According to DFT-r2SCAN, Ti₆Ni₂N in C2/m has a volume of 14.0 Å³/atom.
According to HISS, a neutral vacancy on the O sublattice in Sr₂TiCrO₆ in Fm3̄m (40 atoms per supercell) has a net spin moment of the cell of 10 μB and a largest spin moment on one atom of 2.454 μB.